First-principles data

With LAK with a full core hole on r²SCAN geometries, we obtain for an O atom (neighbours Ga at 1.87 Å (which has 4 O), In at 2.08 Å (5 O), In at 2.19 Å (6 O); 3.76 Å from the defect) at an O vacancy (charge 0; the missing O was bonded to 2 In, 1 Ga and 1 Zn; nearest metals Zn at 1.5 Å, Ga at 1.6 Å, In at 2.7 Å, In at 2.7 Å and Zn at 3.2 Å) in amorphous oxide with a metal composition of In:Ga:Zn = 2:1:2 (1 eV broadening, energy scale calibrated to ZnO's measured peak) (remark: not checked against measurements; a learned potential made the glass) an O K-edge XAS peak cross-section (1st of 3 peaks) of 1.05 Mb, a σ_peak (O K-edge, 2nd of 3 peaks) of 0.74 Mb and a σ_peak (O K-edge XAS, peak 3 of 3) of 0.46 Mb. Calculations on an O atom (neighbours Ga at 1.83 Å (which has 4 O), Ga at 1.92 Å (5 O), Ga at 1.94 Å (5 O)) in amorphous In-Ga-Zn oxide (In:Ga:Zn = 1:4:1) (defect-free, quenched sample 3, 1 eV broadening, energy scale calibrated to ZnO's measured peak) with r²SCAN with a full core hole (remark: not checked against measurements; a learned potential made the glass) yield an O K-edge XAS peak cross-section (1st of 4 peaks) of 1.31 Mb, a σ_peak (O K-edge, 2nd of 4 peaks) of 0.76 Mb, a σ_peak (O K-edge XAS, peak 3 of 4) of 0.55 Mb and a peak absorption cross section σ_peak at the oxygen K edge (4th peak out of 4) of 0.53 Mb. With r²SCAN with half a core hole, we obtain for an O atom (neighbours In at 2.01 Å (which has 5 O), In at 2.11 Å (5 O), In at 2.19 Å (5 O); 2.63 Å from the defect) at an O vacancy (charge +2; the missing O was bonded to 3 In and 1 Ga; nearest metals In at 2.3 Å, In at 2.4 Å, Ga at 2.4 Å, In at 2.5 Å and Ga at 3.7 Å) in amorphous oxide with a metal composition of In:Ga:Zn = 3:2:1 (1 eV broadening, energy scale calibrated to ZnO's measured peak) (remark: not checked against measurements; a learned potential made the glass) an O K-edge XAS peak cross-section (1st of 2 peaks) of 0.98 Mb and a σ_peak (O K-edge, 2nd of 2 peaks) of 0.85 Mb. With r²SCAN with a full core hole, we obtain for an O atom (neighbours Zn at 1.89 Å (which has 3 O), Zn at 1.99 Å (4 O), Zn at 2.10 Å (6 O), In at 2.19 Å (6 O); 2.65 Å from the defect) at an O vacancy (charge 0; the missing O was bonded to 1 In and 3 Zn; nearest metals In at 1.9 Å, Zn at 2.0 Å, Zn at 2.3 Å, Zn at 2.4 Å and In at 2.9 Å) in amorphous oxide of In and Zn in the atomic ratio 1:1 (1 eV broadening, energy scale calibrated to ZnO's measured peak) (remark: not checked against measurements; a learned potential made the glass; it may ionize in a larger cell) an O K-edge XAS peak cross-section (1st of 2 peaks) of 1.08 Mb and a σ_peak (O K-edge, 2nd of 2 peaks) of 0.74 Mb. Calculations on an O atom (neighbours Ga at 1.94 Å (which has 5 O), Ga at 2.03 Å (6 O), In at 2.16 Å (5 O), In at 2.36 Å (6 O)) in amorphous oxide of In and Ga in the atomic ratio 1:2 (defect-free, quenched sample 7, 1 eV broadening, energy scale calibrated to ZnO's measured peak) with r²SCAN with half a core hole (remark: not checked against measurements; a learned potential made the glass) yield an O K-edge XAS peak cross-section (1st of 4 peaks) of 1.09 Mb, a σ_peak (O K-edge, 2nd of 4 peaks) of 0.93 Mb, a σ_peak (O K-edge XAS, peak 3 of 4) of 0.79 Mb and a peak absorption cross section σ_peak at the oxygen K edge (4th peak out of 4) of 0.34 Mb. Calculations on an O atom (neighbours Ga at 1.93 Å (which has 4 O), Zn at 1.97 Å (4 O), Ga at 2.01 Å (5 O), Zn at 2.19 Å (5 O)) in amorphous oxide with a metal composition of In:Ga:Zn = 2:1:3 (defect-free, quenched sample 2, 1 eV broadening, energy scale calibrated to ZnO's measured peak) with LAK with a full core hole on r²SCAN geometries (remark: not checked against measurements; a learned potential made the glass) yield an O K-edge XAS peak cross-section (1st of 2 peaks) of 1.71 Mb and a σ_peak (O K-edge, 2nd of 2 peaks) of 0.66 Mb. With r²SCAN with a full core hole, we obtain for an O atom (neighbours Zn at 1.96 Å (which has 5 O), Zn at 2.01 Å (4 O), Zn at 2.09 Å (4 O), In at 2.13 Å (5 O)) in melt-quenched amorphous InGaZnO₄ (quench rate 3 K/ps) (defect-free, quenched sample 7, 1 eV broadening, energy scale calibrated to ZnO's measured peak) (remark: not checked against measurements; a learned potential made the glass) an O K-edge XAS peak cross-section (1st of 4 peaks) of 1.35 Mb, a σ_peak (O K-edge, 2nd of 4 peaks) of 0.76 Mb, a σ_peak (O K-edge XAS, peak 3 of 4) of 0.60 Mb and a peak absorption cross section σ_peak at the oxygen K edge (4th peak out of 4) of 0.38 Mb. With r²SCAN with a full core hole, we obtain for an O atom (neighbours In at 2.06 Å (which has 6 O), In at 2.06 Å (5 O), In at 2.17 Å (6 O)) in amorphous oxide of In and Ga in the atomic ratio 3:1 (defect-free, quenched sample 8, 1 eV broadening, energy scale calibrated to ZnO's measured peak) (remark: not checked against measurements; a learned potential made the glass) an O K-edge XAS peak cross-section (1st of 2 peaks) of 0.92 Mb and a σ_peak (O K-edge, 2nd of 2 peaks) of 0.83 Mb. With LAK with a full core hole on r²SCAN geometries, we obtain for an O atom (neighbours Ga at 1.81 Å (which has 4 O), Ga at 1.86 Å (4 O), Zn at 1.91 Å (4 O)) in amorphous Ga-Zn oxide (Ga:Zn = 2:1) (defect-free, quenched sample 7, 1 eV broadening, energy scale calibrated to ZnO's measured peak) (remark: not checked against measurements; a learned potential made the glass) an O K-edge XAS peak cross-section (1st of 2 peaks) of 1.39 Mb and a σ_peak (O K-edge, 2nd of 2 peaks) of 0.55 Mb. Calculations on an O atom (neighbours Ga at 1.81 Å (which has 4 O), Zn at 1.96 Å (5 O), In at 2.11 Å (6 O)) in amorphous oxide with a metal composition of In:Ga:Zn = 1:3:6 (defect-free, quenched sample 6, 1 eV broadening, energy scale calibrated to ZnO's measured peak) with LAK with a full core hole on r²SCAN geometries (remark: not checked against measurements; a learned potential made the glass) yield an O K-edge XAS peak cross-section (1st of 3 peaks) of 0.98 Mb, a σ_peak (O K-edge, 2nd of 3 peaks) of 0.64 Mb and a σ_peak (O K-edge XAS, peak 3 of 3) of 0.29 Mb. Calculations on an O atom (neighbours Zn at 2.05 Å (which has 5 O), Zn at 2.08 Å (4 O), Zn at 2.09 Å (4 O), Zn at 2.11 Å (5 O), Zn at 2.36 Å (6 O)) in amorphous oxide of In and Zn in the atomic ratio 1:2 (defect-free, quenched sample 3, 1 eV broadening, energy scale calibrated to ZnO's measured peak) with r²SCAN with a full core hole (remark: not checked against measurements; a learned potential made the glass) yield an O K-edge XAS peak cross-section (1st of 3 peaks) of 1.45 Mb, a σ_peak (O K-edge, 2nd of 3 peaks) of 0.65 Mb and a σ_peak (O K-edge XAS, peak 3 of 3) of 0.38 Mb. With r²SCAN with a full core hole, we obtain for an O atom (neighbours Ga at 1.95 Å (which has 4 O), Ga at 1.98 Å (5 O), Ga at 2.01 Å (5 O), Ga at 2.27 Å (5 O); 3.87 Å from the defect) at an O vacancy (charge +2; the missing O was bonded to 1 In and 2 Ga; nearest metals Ga at 2.4 Å, Ga at 2.6 Å, In at 2.6 Å, In at 3.0 Å and Ga at 3.1 Å) in amorphous oxide of In and Ga in the atomic ratio 1:5 (1 eV broadening, energy scale calibrated to ZnO's measured peak) (remark: not checked against measurements; a learned potential made the glass; includes a lasting rearrangement of the glass) an O K-edge XAS peak cross-section (1st of 3 peaks) of 1.43 Mb, a σ_peak (O K-edge, 2nd of 3 peaks) of 0.66 Mb and a σ_peak (O K-edge XAS, peak 3 of 3) of 0.43 Mb. With r²SCAN with half a core hole, we obtain for an O atom (of a hydroxyl; neighbours In at 2.10 Å (which has 4 O), In at 2.29 Å (6 O), In at 2.38 Å (6 O); H at 1.002 Å; 1.0 Å from the defect) at interstitial H (charge +1; as a hydroxyl; nearest metals In at 2.5 Å, In at 2.7 Å, In at 2.8 Å, In at 2.8 Å and In at 2.9 Å) in amorphous oxide of In and Zn in the atomic ratio 5:1 (1 eV broadening, energy scale calibrated to ZnO's measured peak) (remark: not checked against measurements; a learned potential made the glass) an O K-edge XAS peak cross-section (1st of 2 peaks) of 0.80 Mb and a σ_peak (O K-edge, 2nd of 2 peaks) of 1.61 Mb. Calculations on an O atom (neighbours Zn at 1.93 Å (which has 4 O), Zn at 2.00 Å (4 O), In at 2.10 Å (5 O), Zn at 2.16 Å (5 O); 2.53 Å from the defect) at an O vacancy (charge +2; the missing O was bonded to 3 In and 2 Zn; nearest metals In at 2.5 Å, In at 2.5 Å, Zn at 2.5 Å, In at 2.6 Å and Zn at 2.7 Å) in amorphous In-Zn oxide (In:Zn = 1:5) (1 eV broadening, energy scale calibrated to ZnO's measured peak) with r²SCAN with half a core hole (remark: not checked against measurements; a learned potential made the glass) yield an O K-edge XAS peak cross-section (1st of 2 peaks) of 1.20 Mb and a σ_peak (O K-edge, 2nd of 2 peaks) of 0.40 Mb. Calculations on the mean spectrum of 8 random O atoms in amorphous oxide of In and Zn in the atomic ratio 2:1 (defect-free, quenched sample 2, 1 eV broadening, energy scale calibrated to ZnO's measured peak) with r²SCAN with a full core hole (remark: not checked against measurements; a learned potential made the glass) yield an O K-edge XAS peak cross-section (1st of 2 peaks) of 0.96 Mb and a σ_peak (O K-edge, 2nd of 2 peaks) of 0.66 Mb. Calculations on an O atom (neighbours Ga at 1.85 Å (which has 4 O), Zn at 1.92 Å (4 O), Zn at 2.04 Å (5 O)) in amorphous oxide of Ga and Zn in the atomic ratio 1:1 (defect-free, quenched sample 2, 1 eV broadening, energy scale calibrated to ZnO's measured peak) with LAK with a full core hole on r²SCAN geometries (remark: not checked against measurements; a learned potential made the glass) yield an O K-edge XAS peak cross-section (1st of 4 peaks) of 1.06 Mb, a σ_peak (O K-edge, 2nd of 4 peaks) of 0.52 Mb, a σ_peak (O K-edge XAS, peak 3 of 4) of 0.49 Mb and a peak absorption cross section σ_peak at the oxygen K edge (4th peak out of 4) of 0.43 Mb. With LAK with a full core hole on r²SCAN geometries, we obtain for an O atom (neighbours Zn at 1.90 Å (which has 4 O), Zn at 1.94 Å (4 O), In at 2.07 Å (5 O)) in amorphous In-Ga-Zn oxide (In:Ga:Zn = 4:1:1) (defect-free, quenched sample 6, 1 eV broadening, energy scale calibrated to ZnO's measured peak) (remark: not checked against measurements; a learned potential made the glass) an O K-edge XAS peak cross-section (1st of 3 peaks) of 0.86 Mb, a σ_peak (O K-edge, 2nd of 3 peaks) of 0.84 Mb and a σ_peak (O K-edge XAS, peak 3 of 3) of 0.46 Mb. With LAK with a full core hole on r²SCAN geometries, we obtain for an O atom (neighbours In at 2.09 Å (which has 6 O), In at 2.16 Å (5 O), In at 2.19 Å (5 O), In at 2.26 Å (6 O)) in amorphous In₂O₃ (defect-free, quenched sample 7, 1 eV broadening, energy scale calibrated to ZnO's measured peak) (remark: not checked against measurements; a learned potential made the glass) an O K-edge XAS peak cross-section (1st of 2 peaks) of 1.06 Mb and a σ_peak (O K-edge, 2nd of 2 peaks) of 0.72 Mb. Calculations on an O atom (neighbours Zn at 1.79 Å (which has 3 O), Zn at 1.91 Å (4 O), Zn at 1.91 Å (4 O); 3.02 Å from the defect) at an O vacancy (charge 0; the missing O was bonded to 1 Ga and 2 Zn; nearest metals Ga at 1.5 Å, Zn at 1.5 Å, Zn at 2.2 Å, Zn at 3.2 Å and Zn at 3.6 Å) in amorphous oxide of Ga and Zn in the atomic ratio 1:5 (1 eV broadening, energy scale calibrated to ZnO's measured peak) with r²SCAN with half a core hole (remark: not checked against measurements; a learned potential made the glass) yield an O K-edge XAS peak cross-section (1st of 4 peaks) of 0.88 Mb, a σ_peak (O K-edge, 2nd of 4 peaks) of 0.92 Mb, a σ_peak (O K-edge XAS, peak 3 of 4) of 0.56 Mb and a peak absorption cross section σ_peak at the oxygen K edge (4th peak out of 4) of 0.61 Mb. Calculations on an O atom (neighbours Ga at 1.83 Å (which has 4 O), Ga at 1.92 Å (4 O), Ga at 1.96 Å (5 O), Zn at 2.39 Å (5 O); 3.71 Å from the defect) at an O vacancy (charge +2; the missing O was bonded to 3 Ga; nearest metals Ga at 1.9 Å, Ga at 2.6 Å, Ga at 2.8 Å, Ga at 3.0 Å and Ga at 3.0 Å) in amorphous Ga-Zn oxide (Ga:Zn = 5:1) (1 eV broadening, energy scale calibrated to ZnO's measured peak) with r²SCAN with half a core hole (remark: not checked against measurements; a learned potential made the glass; includes a lasting rearrangement of the glass) yield an O K-edge XAS peak cross-section (1st of 3 peaks) of 1.38 Mb, a σ_peak (O K-edge, 2nd of 3 peaks) of 0.65 Mb and a σ_peak (O K-edge XAS, peak 3 of 3) of 0.48 Mb. With r²SCAN with a full core hole, we obtain for an O atom (neighbours In at 1.99 Å (which has 4 O), In at 2.12 Å (5 O), In at 2.13 Å (6 O)) in amorphous In-Ga-Zn oxide (In:Ga:Zn = 3:1:1) (defect-free, quenched sample 6, 1 eV broadening, energy scale calibrated to ZnO's measured peak) (remark: not checked against measurements; a learned potential made the glass) an O K-edge XAS peak cross-section (1st of 3 peaks) of 0.95 Mb, a σ_peak (O K-edge, 2nd of 3 peaks) of 0.81 Mb and a σ_peak (O K-edge XAS, peak 3 of 3) of 0.46 Mb. Calculations on an O atom (neighbours Ga at 1.84 Å (which has 4 O), Ga at 1.90 Å (5 O), Ga at 2.01 Å (5 O)) in amorphous Ga₂O₃ (defect-free, quenched sample 7, 1 eV broadening, energy scale calibrated to ZnO's measured peak) with LAK with a full core hole on r²SCAN geometries (remark: not checked against measurements; a learned potential made the glass) yield an O K-edge XAS peak cross-section (1st of 4 peaks) of 1.01 Mb, a σ_peak (O K-edge, 2nd of 4 peaks) of 0.74 Mb, a σ_peak (O K-edge XAS, peak 3 of 4) of 0.88 Mb and a peak absorption cross section σ_peak at the oxygen K edge (4th peak out of 4) of 0.49 Mb. With r²SCAN with a full core hole, we obtain for an O atom (neighbours Zn at 1.90 Å (which has 3 O), In at 2.05 Å (5 O), Zn at 2.09 Å (4 O)) in amorphous In-Ga-Zn oxide (In:Ga:Zn = 2:2:1) (defect-free, quenched sample 7, 1 eV broadening, energy scale calibrated to ZnO's measured peak) (remark: not checked against measurements; a learned potential made the glass) an O K-edge XAS peak cross-section (1st of 4 peaks) of 0.92 Mb, a σ_peak (O K-edge, 2nd of 4 peaks) of 0.66 Mb, a σ_peak (O K-edge XAS, peak 3 of 4) of 0.65 Mb and a peak absorption cross section σ_peak at the oxygen K edge (4th peak out of 4) of 0.44 Mb. Calculations on an O atom (neighbours Ga at 1.86 Å (which has 5 O), Ga at 1.86 Å (5 O), Ga at 2.05 Å (6 O)) in amorphous In-Ga-Zn oxide (In:Ga:Zn = 1:3:2) (defect-free, quenched sample 5, 1 eV broadening, energy scale calibrated to ZnO's measured peak) with r²SCAN with a full core hole (remark: not checked against measurements; a learned potential made the glass) yield an O K-edge XAS peak cross-section (1st of 3 peaks) of 0.98 Mb, a σ_peak (O K-edge, 2nd of 3 peaks) of 0.69 Mb and a σ_peak (O K-edge XAS, peak 3 of 3) of 0.94 Mb.